First-principles data

DD-PBE0 on HSE06 geometries gives the N_{i} defect in B4 OZn (charge 0, spin 1/2, about Cs symmetry, nucleus: Zn with 1 N at 1.94 Å and 3 O at 1.97 to 1.99 Å, 1.94 Å from the atom with the most spin) (remark: the isotropic part lacks core polarization) an isotropic ⁶⁷Zn hyperfine coupling a of -26.5 MHz and an axial ⁶⁷Zn hyperfine coupling b (A∥ = a + 2b) of -1.77 MHz.
PBEsol on HSE06 geometries predicts that a Zn_{Al}-H_{i} pair in alpha-Al2O3 (charge -1, spin 1/2, about C3 symmetry, nucleus: Zn with 1 H at 1.77 Å and 6 O at 1.99 to 2.15 Å, part of the defect, 1.77 Å from the atom with the most spin) (remark: this charge is never the stable one; the isotropic part lacks core polarization) has an isotropic ⁶⁷Zn hyperfine coupling a of 1.93 MHz and an axial ⁶⁷Zn hyperfine coupling b (A∥ = a + 2b) of 6.93 MHz.
r2SCAN on HSE06 geometries predicts that a Cl_{O}-Zn_{Ga} pair in monoclinic Ga2O3 (charge +1, spin 1/2, on the Ga site with 4 O at a mean 1.84 Å and the O site with 3 Ga at a mean 1.91 Å, about C1 symmetry, nucleus: Zn with 3 O at 1.84 to 1.93 Å and 1 Cl at 2.31 Å, part of the defect, 1.93 Å from the atom with the most spin) (remark: the isotropic part lacks core polarization) has an isotropic ⁶⁷Zn hyperfine coupling a of -13.0 MHz and an axial ⁶⁷Zn hyperfine coupling b (A∥ = a + 2b) of -1.20 MHz.
PBEsol on HSE06 geometries predicts that Li on Zn's site next to Li on Zn's site in InGaZnO4 (space group P2/m) (Ga and Zn ordered in rows, charge -1, spin 1/2, about Cs symmetry, nucleus: Zn with 4 O at 1.96 to 2.03 Å, 4.11 Å from the atom with the most spin, mean of 2 alike) (remark: the isotropic part lacks core polarization) has an isotropic ⁶⁷Zn hyperfine coupling a of -1.77 MHz and an axial ⁶⁷Zn hyperfine coupling b (A∥ = a + 2b) of 0.40 MHz.
PBEsol on HSE06 geometries gives a Te_{Si}-Zn_{Si} pair in diamond cubic Si (charge +1, spin 1/2, about Cs symmetry, nucleus: Zn with 3 Si at 2.32 to 2.39 Å and 1 Te at 2.69 Å, part of the defect, 2.39 Å from the atom with the most spin) (remark: probably depends on the cell's size; the isotropic part lacks core polarization) an isotropic ⁶⁷Zn hyperfine coupling a of -4.99 MHz and an axial ⁶⁷Zn hyperfine coupling b (A∥ = a + 2b) of 6.25 MHz.
hybrid DFT (HSE06) predicts that a Ti_{In}-Zn_{In} pair in bixbyite In2O3 (charge +1, spin 1/2, on the In site with 6 O at a mean 2.19 Å and the In site with 6 O at a mean 2.19 Å, about C1 symmetry, nucleus: Zn with 4 O at 1.98 to 2.13 Å, part of the defect, 2.68 Å from the atom with the most spin) (remark: a lower, rearranged state exists; the isotropic part lacks core polarization) has an isotropic ⁶⁷Zn hyperfine coupling a of -15.9 MHz and an axial ⁶⁷Zn hyperfine coupling b (A∥ = a + 2b) of 1.04 MHz.
DD-PBE0 on HSE06 geometries predicts that a Mg_{Al}-Zn_{Al} pair in wurtzite AlN (space group P63mc) (charge -1, spin 1/2, about Cs symmetry, nucleus: Zn with 4 N at 1.97 to 2.11 Å, part of the defect, 2.11 Å from the atom with the most spin) (remark: the isotropic part lacks core polarization) has an isotropic ⁶⁷Zn hyperfine coupling a of -46.5 MHz and an axial ⁶⁷Zn hyperfine coupling b (A∥ = a + 2b) of 8.87 MHz.